Computed values

We ran DFT (PBEsol) on a 3-atom In nanocluster on the (101) face of α-cristobalite SiO$_2$ carrying 2.4 Me3SiO groups/nm² and 2.4 OH groups/nm² (lowest-energy structure found, unreacted with the surface) (remark: the same calculation in r2SCAN+rVV10 missed its lab check; may include a change of the surface itself; an atom lies within the surface) and found that its binding energy per atom relative to free atoms (positive = bound) is 1.18 eV.
When Mn_2 on Si(111):CH$_3$, one CH$_3$ per outermost Si atom (lowest-energy structure found, unreacted with the surface) is calculated with rev-vdW-DF2 (remark: the same calculation in r2SCAN+rVV10 missed its lab check; may include a change of the surface itself; an atom lies within the surface; rests on an intact structure that is metastable against reacting with the surface), the binding energy per atom relative to free atoms (positive = bound) is 1.55 eV.